{"formula": "VHfCN", "sg": "#119", "xc": "MS2", "remark": "doubtful: it includes the strain energy of another functional's geometry", "enthalpy of formation [eV per atom]": -1.0}